Simulation summary

According to r2SCAN+rVV10, initially clean W(110) after adsorption of 4.7 N atoms per nm² (in-plane supercell area: 0.85 nm2) has a q_N from Bader charge analysis, averaged over added N with 3 W in the first coordination shell of -1.36 e and an average N–W bond length of added N bonded to 3 W of 2.013 angstrom.